1. tetragonal Ti₄CoGe₇ (I4̄m2, tetragonal): PBE largest single-site spin moment (m_max) 1.020 Bohr magnetons
2. monoclinic BaSnS₂ (P2₁/c, monoclinic), +2% uniaxial strain along [010], other dimensions held: r2SCAN average nearest-neighbor distance 2.716 Å, minimum distance from Ba to its nearest neighbors 3.174 Å, maximum first-shell bond length around barium 3.247 Å
3. full-Heusler Co₂VSi, on the lattice of Co2FeSi: r2SCAN magnetic moment 0.75 μB/atom
4. HfZr3Mo2N6 (P-3m1), +0.5% biaxial strain in the (11-20) plane: PET-MAD-S 1.6 (machine-learned potential) cell volume per atom 11.7 Å^3/atom
5. B2 TiAu: HSE06 magnetic moment 0.79 μB/atom
6. orthorhombic AuIn₈Sb (C222, orthorhombic), on the lattice of AuSn8Sb: r2SCAN electronic density of states near the Fermi level (within about 0.2 eV) 0.413 states/eV per atom
7. monoclinic GaAlS₃ (Cm, monoclinic), on the lattice of GaAlSe3: WC computed minimum direct energy gap 0.340 eV
8. orthorhombic NiSi (Pnma, orthorhombic): r2SCAN electronic density of states near the Fermi level (within about 0.2 eV) 0.265 states/eV per atom